DFT results

PBEsol+D3 run on hexagonal gallium(III) sulfide (remark: doubtful: it includes the strain energy of another functional's geometry) finished: ΔE_f = -0.75 eV per atom; vs experimental value: Ga2S3 (Cc): formation enthalpy -122.8 kcal/mol (298 K)
r2SCAN run on ScZrSi (P4/nmm), (100) surface, 8.0 Å film finished: γ_surf = 1.61 J/m2
HSE06 run on SrCuInS3 (Cmcm) finished: theoretical largest spacing between adjacent energy levels near the Fermi level = 1.602 eV, theoretical energy gap between occupied and unoccupied states = 1.602 eV
r2SCAN run on Ti4Ta3NbC8 (P-1), neutral Ti vacancy (site 2 of 2), supercell size: 32 atoms finished: average outward breathing displacement of the defect's nearest neighbours = 0.059 Å, maximum host-atom displacement = 0.075 Å